Computed values

- HfZrO4 (Pc), Al on Zr's site next to W on Hf's site, polar orthorhombic phase, Hf and Zr in alternate (001) planes, charge -2, spin 3/2, about C1 symmetry, nucleus: Zr with 7 O at 2.05 to 2.24 Å, 3.42 Å from the atom with the most spin: DD-PBE0 on HSE06 geometries (remark: not checked against measurements) C_Q(⁹¹Zr) 17.1 MHz
- vapor-phase conversion of GaF3 to Ga(N(CH3)2)F2 by protonolysis with HN(CH3)2 (byproduct HF): collision-limit rate theory on CCSD(T)//ωB97X-D3(BJ) (remark: the same calculation in ωB97M-V missed its lab check on rates; no saddle was found, and the real rate may be far lower; the pair may be trapped as a complex) log10 rate constant (upper bound, cm3 molecule-1 s-1, 100 °C, high-P limit) -12.0, log10 rate constant (upper bound, cm3 molecule-1 s-1, 200 °C, high-P limit) -11.6, log10 rate constant (upper bound, cm3 molecule-1 s-1, 300 °C, high-P limit) -11.3, log10 rate constant (upper bound, cm3 molecule-1 s-1, 400 °C, high-P limit) -11.1
- the aqueous cleavage of the W-O bond of WO2(OH)-OWO2OH (a cluster model of WO3) by F⁻, 2 further explicit waters, etchant at 1 mol/L, a path on which the metal first binds the new group: PBE0-D3(BJ)/SMD//B3LYP-D4 (remark: this method missed its lab check; the change with temperature is unreliable; the metal has fewer neighbors than in many solids, so may react far more easily than its film; the metal may hold too few waters; ωB97M-V's barriers on metals are below measured ones; forms with a further bridge, which can be much lower, were left out) log10(k_Eyring/s⁻¹) per bond at 80 °C with 1 mol/L etchant 7.8
- ruthenium substituted for titanium at the coherent interface between C54-phase TiSi2(001) and oxygen-terminated alpha-quartz SiO2(0001), substituting on the most open Ti site, one solute atom per 0.59 nm², matched at 1:1 surface cells, rotated by 0.1°, SiO2 strained by -2.9% and -3.4%, with a the shortest axis and c the longest: DFT-r2SCAN (remark: not checked against measurements; an idealized interface, with no sites tried inside the SiO2) impurity segregation energy with respect to a substitutional lattice site in bulk TiSi2 (negative if bound) -0.12 eV
- bixbyite indium oxide (#206), Ag_In, on the In site with 6 O neighbours at a mean 2.18 Å, net spin 0 μB at charge +2 and 1 μB at charge +1: DD-r2SCAN + one-dimensional multiphonon theory with HSE06 coupling (remark: a lower electronic state was found; from an extrapolated curve; other routes probably dominate; depends on where the coupling is taken; such values missed their lab check badly, and real capture can be far faster) electron-capture cross section of the +2 charge state at 300 K, direct multiphonon process 4e-22 cm²
- p(2×2)-O on Ru(0001) at a quarter monolayer in hcp hollows, band of the Ru-O stretch of O bonded to three Ru and Si (one mode per cell) at the reacting site after the step SiMe3(NMe2) → SiMe3* + NMe2*, 1.0 nm² cell: DFT-PBEsol (remark: the product may have lower forms) avg. bond length (stretching bonds) 2.156 Å
- m-zirconia, Hf_Zr–F_i complex, charge -1, atom: Hf with 7 O at 2.05 to 2.26 Å, part of the defect: r2SCAN ΔSCF (remark: such values missed their lab check, which had only other elements; the frozen core may make Hf's shifts 10 to 20% too large) Hf 4f core-level shift with respect to Hf_Zr in the 0 charge state -0.18 eV, Hf 4f initial-state CLS vs. Hf_Zr (q = 0) -0.17 eV, final-state relaxation contribution to the Hf 4f BE shift (reference: Hf on the Zr sublattice at charge 0) -0.01 eV
- third transition state in the aqueous oxidation of the Ge-Ge bond of Ge(OH)2F-GeH3 (a cluster model of germanium) by peracetic acid, 3 further explicit waters, etchant at 1 mol/L, multistep oxidation; at this point: Ge-O forms, Ge-Ge breaks and O-O breaks: B3LYP-D4/C-PCM interatomic distance r(Ge-Ge) for the bond to the departing group 2.570 Å, absolute value of the imaginary frequency 549 cm⁻¹
- the gas-phase protolysis In(CH3O)Cl2 + CH3OH → In(CH3O)2Cl + HCl: CCSD(T)//ωB97X-D3(BJ) enthalpy change from reactants to products at 298 K 79.3 kJ mol⁻¹
- initially bare TiN(100), then modified (N replaced by 2 O: 5.6 per nm²), recoil ejection of TiO from the surface, kick along the outward normal to the group TiO as a whole with ligands that it shared with its neighbours, which has 1 Ti-N, 3 Ti-O and 1 O-Ti bonds to the surface and whose Ti is outermost, 0.71 nm² cell at 0 K: r2SCAN molecular dynamics (remark: not checked against measurements) estimated outward kinetic energy of the ejected TiO after a recoil of 13.4 eV 0.12 eV, estimated outward kinetic energy of the ejected TiO after a recoil of 13.83 eV 0.39 eV, estimated outward kinetic energy of the ejected TiO after a recoil of 15.21 eV 2.14 eV, estimated outward kinetic energy of the ejected TiO after a recoil of 18.22 eV 5.84 eV
- Cl adatom on Rh(110): DFT-PBEsol (remark: the same calculation in r2SCAN+rVV10 missed its lab check on barriers) activation energy for adatom hopping along the easiest direction 0.282 eV
- tantalum (#229), vacancy-mediated Ca diffusion, on Ta's site, paired with a vacancy of Ta: optB86b-vdW on r2SCAN geometries (remark: not checked against measurements) E_m (3D) 1.00 eV, E_saddle,max (solute hops) − E_min (solute–vacancy pair) 0.12 eV